First-principles data

When the (1 0 1) surface of Sr3Al2N4 (Pnna) is calculated with r2SCAN meta-GGA, the surface formation energy is 1.16 J/m2.
When the (101) surface of Zr6In2C (Fm-3m) is calculated with r2SCAN meta-GGA, the surface formation energy is 1.50 J/m2.
We ran r2SCAN meta-GGA on the (0 0 1) surface of Ba8SiO6 (I4/mmm) and found that its surface formation energy is 0.34 J/m2.
When the (1 1 0) surface of C3F4 (Pbcn) is calculated with r2SCAN+rVV10, the surface formation energy is 0.16 J/m2.
We ran r2SCAN meta-GGA on the (112) surface of AlPa2TaN6 (P21/c) and found that its surface formation energy is 1.63 J/m2.
When the (2 1 0) surface of Na2AgAs (Pnma) is calculated with r2SCAN+rVV10, the surface formation energy is 0.56 J/m2.
When the (22-41) surface of Ta3NbN4 (P-62m) is calculated with r2SCAN meta-GGA, the surface formation energy is 2.87 J/m2.
We ran r2SCAN+U on the (1 0 0) surface of CuAl3O6 (Cm) (remark: may be polar) and found that its surface formation energy is 0.84 J/m2.
When the (0001) surface of TlFe(CO3)(SeO3) (R-3) is calculated with r2SCAN+U+rVV10 (remark: may be polar), the surface formation energy is 0.60 J/m2.
When the (1 5 0) surface of TaNb2B4 (Immm) is calculated with r2SCAN meta-GGA, the surface formation energy is 2.92 J/m2.
We ran r2SCAN meta-GGA on the (1 0 0) surface of TiNbAl2 (I4/mmm) and found that its surface formation energy is 1.88 J/m2.
When the (1 0 1) surface of Mg2ThS4 (Pnma) is calculated with r2SCAN meta-GGA, the surface formation energy is 0.65 J/m2.
We ran r2SCAN meta-GGA on the (1 1 6) surface of YPd5Hg2 (I4/mmm) and found that its surface formation energy is 1.12 J/m2.
When the (0 0 1) surface of HfZrFe2Ru2Si2 (P-4m2) (non-spin-polarized) is calculated with r2SCAN meta-GGA (remark: may be polar), the surface formation energy is 2.66 J/m2.
We ran r2SCAN meta-GGA on the (12-32) surface of Ba2Pt3Ag8Cd6 (R-3m) and found that its surface formation energy is 0.84 J/m2.
When the (211) surface of Rb3YF6 (Ia-3) is calculated with r2SCAN+rVV10 (remark: may be polar), the surface formation energy is 0.50 J/m2.
When the (0001) surface of Ti4Nb3Pt5B15 (P3m1) is calculated with r2SCAN meta-GGA, the surface formation energy is 1.91 J/m2.
We ran r2SCAN meta-GGA on the (10-10) surface of Hf3CuBe5 (P-62m) and found that its surface formation energy is 2.50 J/m2.
When the (1 1 0) surface of ZnMn3Sc8O16 (P-4m2) (another cut of the same face) is calculated with r2SCAN meta-GGA (remark: may be polar), the surface formation energy is 1.55 J/m2.
We ran r2SCAN meta-GGA on the (10-10) surface of Sr2Th3Ge3C (P6_3/mcm) and found that its surface formation energy is 0.97 J/m2.
When the (102) surface of Zn2GeSiP4 (I-4) is calculated with r2SCAN+rVV10, the surface formation energy is 1.13 J/m2.
We ran r2SCAN meta-GGA on the (3 0 1) surface of AcNi2As2 (Imm2) (non-spin-polarized) and found that its surface formation energy is 0.97 J/m2.
When the (0001) surface of Li6Bi7Te14 (P-3m1) is calculated with r2SCAN+rVV10, the surface formation energy is 0.18 J/m2.
When the (1 1 0) surface of sodium aluminum dioxide (Cm) is calculated with r2SCAN meta-GGA (remark: may be polar), the surface formation energy is 1.40 J/m2.